r2SCAN predicts that CuGa2Ti (P4/mmm) has a shear modulus of 75 GPa and a Young's modulus of 190 GPa.